amorphous 77.3ZnO–14.7In2O3–8Ga2O3 (mol%) / r²SCAN with HSE06's shift (remark: a learned potential made the glass) / real part of the refractive index at 633 nm 2.090
amorphous 75TiO2–25Ga2O3 (mol%) / r²SCAN with HSE06's shift (remark: a learned potential made the glass) / theoretical band gap energy by the Tauc method 4.23 eV / real part of the refractive index at 633 nm 2.202
a-Ge25As24Te51 / r2SCAN (remark: a learned potential made the glass) / static relative permittivity εr 23.4
a-Sb57Se43 / r²SCAN with HSE06's shift (remark: a learned potential made the glass; this method failed a lab check: Tauc gap, between like materials) / theoretical band gap energy by the Tauc method 0.718 eV
a-Ge31Sb19Se44Te6 / r²SCAN with HSE06's shift (remark: a learned potential made the glass; this method failed a lab check: Tauc gap, between like materials) / theoretical band gap energy by the Tauc method 0.825 eV
amorphous 52.7Al2O3–47.3SiO2 (mol%) / r2SCAN (remark: a learned potential made the glass) / static relative permittivity εr 7.80
amorphous 59.6HfO2–17Al2O3–23.4ZrO2 (mol%) / r²SCAN with HSE06's shift (remark: a learned potential made the glass) / theoretical band gap energy by the Tauc method 5.37 eV / real part of the refractive index at 633 nm 2.016
amorphous 11.7Al2O3–11.2SiO2–77.1TeO2 (mol%) / r²SCAN with HSE06's shift (remark: a learned potential made the glass) / theoretical band gap energy by the Tauc method 3.83 eV / real part of the refractive index at 633 nm 1.992
a-C69H31 (density 2.236 g/cm³) / r²SCAN+rVV10 (remark: a learned potential made the glass) / modulus of elasticity 249 GPa / average coordination number 3.38 / mean nearest-neighbour bond distance 1.473 Å / formation energy per atom (E_form) 0.275 eV per atom / pressure 11 GPa
amorphous 50.9HfO2–18.3Al2O3–30.8SiO2 (mol%) / r²SCAN with HSE06's shift (remark: a learned potential made the glass) / theoretical band gap energy by the Tauc method 5.83 eV / real part of the refractive index at 633 nm 1.808
a-C54H46 (density 1.830 g/cm³) / r²SCAN+rVV10 (remark: a learned potential made the glass) / modulus of elasticity 116 GPa / average coordination number 3.44 / mean nearest-neighbour bond distance 1.474 Å / formation energy per atom (E_form) 0.0923 eV per atom / pressure 9.9 GPa
a-Hf0.53Zr0.47O1.333N0.444 / r²SCAN+rVV10 (remark: a learned potential made the glass) / density ρ 7.769 g/cm³ / modulus of elasticity 142 GPa / mean cationic coordination number ⟨CN⟩ 6.18 / mean nearest-neighbour bond distance 2.133 Å / formation energy per atom (E_form) -3.14 eV per atom
a-Si13Sb11Te76 / r²SCAN+D3 (remark: a learned potential made the glass) / formation energy per atom (ΔEf) 0.0358 eV per atom
amorphous 97.4HfO2–2.6Ta2O5 (mol%) / r²SCAN with HSE06's shift (remark: a learned potential made the glass) / theoretical band gap energy by the Tauc method 5.36 eV / real part of the refractive index at 633 nm 2.096
a-Si22Ag20Ge9Te49 / r²SCAN+rVV10 (remark: a learned potential made the glass) / density ρ 5.651 g/cm³ / modulus of elasticity 33.5 GPa / average coordination number 3.82 / mean nearest-neighbour bond distance 2.711 Å / formation energy per atom (E_form) 0.0451 eV per atom
amorphous 78.8SnO2–17.6Ga2O3–3.6In2O3 (mol%) / r²SCAN with HSE06's shift (remark: a learned potential made the glass) / real part of the refractive index at 633 nm 2.054
amorphous 63.9SiO2–31.4BaO–4.7P2O5 (mol%) / r2SCAN (remark: a learned potential made the glass) / static relative permittivity εr 7.52
a-Al0.75B0.25O1.167N0.222 / r²SCAN+rVV10 (remark: a learned potential made the glass) / density ρ 2.932 g/cm³ / modulus of elasticity 141 GPa / mean cationic coordination number ⟨CN⟩ 4.13 / mean nearest-neighbour bond distance 1.747 Å / formation energy per atom (E_form) -2.71 eV per atom
amorphous 34.9Al2O3–32.1Y2O3–16.5La2O3–16.5SiO2 (mol%) / HSE06 (remark: a learned potential made the glass) / theoretical band gap including tail states 5.22 eV
amorphous Hf88Al12 oxide / r²SCAN+rVV10 (remark: a learned potential made the glass) / density ρ 9.084 g/cm³ / modulus of elasticity 157 GPa / mean cationic coordination number ⟨CN⟩ 6.32 / mean nearest-neighbour bond distance 2.089 Å / formation energy per atom (E_form) -3.68 eV per atom
amorphous 55.9HfO2–30.1SiO2–7.5La2O3–6.5TiO2 (mol%) / r2SCAN (remark: a learned potential made the glass) / static relative permittivity εr 14.7
amorphous 66.7HfO2–33.3La2O3 (mol%) / r²SCAN+rVV10 (remark: a learned potential made the glass) / density ρ 7.731 g/cm³ / modulus of elasticity 109 GPa / mean cationic coordination number ⟨CN⟩ 6.59 / mean nearest-neighbour bond distance 2.308 Å / formation energy per atom (E_form) -3.77 eV per atom
a-Sb36Ge27In7Te30 / r²SCAN+rVV10 (remark: a learned potential made the glass) / density ρ 5.890 g/cm³ / modulus of elasticity 34.3 GPa / average coordination number 3.23 / mean nearest-neighbour bond distance 2.786 Å / formation energy per atom (E_form) 0.0522 eV per atom
amorphous Ge42Ga19Ag5Se34 / r²SCAN with HSE06's shift (remark: a learned potential made the glass; this method failed a lab check: Tauc gap, between like materials) / theoretical band gap energy by the Tauc method 0.483 eV